formula, space group, method, remark, net magnetic moment [μB/atom]
Sr2PtH6, I4/mmm, r2SCAN, -, 0.00
BaCuV2O7, Pnma, r2SCAN+U, the magnetic order is undecided, 0.09
BiAlS2, P21, r2SCAN, -, 0.00
Ti2Ni-type Hf2Co, -, LDA, -, 0.00
L-Mg2NF, -, r2SCAN, -, 0.00
InAsTe, Pnma, r2SCAN+rVV10, -, 0.00
YI3, R-3, r2SCAN+rVV10, -, 0.00
LiIr3, P63/mmc, r2SCAN, the magnetic order is undecided, 0.30